DFT results

monoclinic gallium sesquioxide, Co at the Ga position, charge +1, spin 1/2, on the Ga site with 6 O at a mean 2.00 Å, about Cs symmetry, nucleus: Co with 6 O at 1.84 to 1.95 Å, part of the defect and with the most spin | DD-PBE0 on HSE06 geometries (remark: transition-metal guests' couplings missed their lab check; the orbital term is left out, and may be large) | isotropic ⁵⁹Co hyperfine coupling a -106 MHz | axial ⁵⁹Co hyperfine coupling b (A∥ = a + 2b) -137 MHz
α-aluminum(III) oxide, Ga at the Al position paired with C at the Al position, charge +1, C1 symmetry, local vibrational mode: the 2nd highest of 3 | DFT (r2SCAN) (remark: its lab check passed, but had no case like this) | isotope shift of the harmonic wavenumber (¹³C in place of ¹²C at the defect's C) -40.9 cm-1